Calculated properties

An O atom (bonded to 1 In and 2 Ga; 3.81 Å from the defect) at interstitial H (charge -1; as a hydroxyl; nearest metals Zn at 2.7 Å, In at 2.7 Å, Ga at 3.0 Å, Ga at 3.1 Å and In at 3.2 Å) in low-density a-InGaZnO4 model with ρ = 5.24 g·cm⁻³ was studied in DFT-r2SCAN (remark: not checked against measurements; a learned potential made the glass; metals trap two of the electrons, and in HSE06 such forms are almost never as stable as charge +1; includes a lasting rearrangement of the glass; without the cell's charged background, about 0.2 eV higher per unit of positive charge; with the core hole its sign may differ), where its initial-state O 1s binding-energy shift (relative to its element's mean in the defect-free film) equals 0.35 eV and its initial-state O 1s binding-energy shift (relative to the same atom without the defect) equals 0.01 eV.